DFT results

PBEsol ΔSCF on r²SCAN+rVV10 geometries gives an N atom (in a molecule with no bond to the surface; bonded to 2 H and N; accepting an H bond from O; one of 2 alike) of intact adsorbed N2H4 on α-cristobalite SiO2(101) with 4.9 single silanols per nm² (coverage 0.61 per nm²) (remark: its lab check passed, but had no case like this) a core-level N 1s binding energy (from the vacuum level of the adsorbate-free surface, calibrated to one measured line) of 406.75 eV.
rev-vdW-DF2 with HSE06 band edges gives Au in an interstitial position (Au_i) in silicon (Si) (with the pure elements as reservoirs) (remark: a lower state may be missing; not checked against measurements) a formation energy with Fermi level in mid gap of 2.70 eV and a most stable charge with Fermi level in mid gap of 1 e.
HSE06 hybrid DFT gives a C dangling bond back-bonded to three Si atoms near the interface of SiO2 on the polar faces of 4H-SiC (model 4) (0.9 Å into the 4H-SiC from interface 2, the C face, (000-1), of 4H-SiC against SiO2) (remark: one site in one model; one charge is only metastable; this method failed its lab check) a vertical level above valence band of 4H-SiC (charge +1 to 0) of 0.07 eV, a relaxation energy after the vertical transition (charge +1 to 0) of 0.41 eV and a mass-weighted displacement ΔQ between the charge states (+1/0) of 1.0 amu^½ Å.
ωB97M-V/SMD//B3LYP-D4 predicts that HCl-induced indium–oxygen bond cleavage in [In(OH)3–OSi(OH)3]⁻ (a molecular model of indium silicate) in aqueous medium (3 further explicit waters, etchant at 1 mol/L, its parts already together, a path on which the metal first binds the new group) (remark: this method missed its lab check; includes the metal's uptake of water; the metal may hold too few waters; forms with a further bridge, which can be much lower, were left out) has a Gibbs energy of the reactant complex relative to the separated reactants (25 °C) of -55.5 kJ/mol, a Gibbs energy of the first transition state relative to the separated reactants (In-Cl forms, 25 °C) of -47.5 kJ/mol, a Gibbs energy of the first intermediate relative to the separated reactants (with the bond whole and a new group other than water on the metal, 25 °C) of -73.7 kJ/mol, a Gibbs energy of the second transition state relative to the separated reactants (2 H transfers, 25 °C) of -37.7 kJ/mol, a Gibbs energy of the second intermediate relative to the separated reactants (with the bond whole and a new group other than water on the metal, 25 °C) of -59.0 kJ/mol and a Gibbs energy of the third transition state relative to the separated reactants (In-O breaks, 25 °C) of -51.7 kJ/mol.
RPBE on rescaled r²SCAN geometries predicts that an unsupported (100) film with a thickness of 1.29 nm, made of nickel monoaluminide (NiAl) (Pm-3m) (9 atomic layers, both faces Al-terminated, with 6.1 Cl atoms/nm² adsorbed in an ordered layer on the top face, 300 K, current along [011]) (remark: not checked against measurements) has a ballistic conductance per width of 15.5 G₀/nm, a ballistic conductance per cross-sectional area of 0.916 ×10¹⁵ S/m², a ratio to the bulk's ballistic conductance per area of 0.919, a ratio to the bulk's conductivity (at the same constant relaxation time) of 0.797 and a ratio to the clean film's ballistic conductance (along the same crystal direction) of 0.951.
r²SCAN+rVV10//rev-vdW-DF2 gives the reaction Cu(hfac)(vtms)* → Cu(vtms)* + hfac* on Al-terminated θ-CuAl2(001) precovered with 15.9 Al per nm² (1.83 nm² cell, hfac: hexafluoroacetylacetonate, vtms: vinyltrimethylsilane, SiC5H12) (remark: the same calculation in rev-vdW-DF2 missed its lab check on clean surfaces' barriers; the surface itself rearranges; a bond is so stretched that an adsorbate may be little more than its pieces; an adsorbed state may be short-lived; it may split as it lands; the saddle has no imaginary mode on a rigid slab) an activation barrier from the adsorbed reactant of 0.02 eV.
ωB97M-V//ωB97X-D3(BJ) gives the gas-phase dissociation GeCl(NMe2)2⁻ → GeCl(NMe2) + NMe2⁻ (remark: not checked against measurements) a dissociation energy at 0 K of 2.88 eV.
r2SCAN meta-GGA gives heazlewoodite-type trinickel diselenide a lattice constant a (hexagonal axes) of 5.979 Å and a lattice constant c (hexagonal axes) of 7.205 Å.